Calculated properties

compound, case, functional, remark, stable charge across the gap of amorphous InGaZn4O7 [e]
H_i near the a-Al2O3/a-InGaZn4O7 interface, "0.8 Å from interface 1 in a-Al2O3, bonded to 1 O for q = +1 and to 1 Ga for q = -1", DFT (r2SCAN), one site in one model; shallow levels aren't counted, 1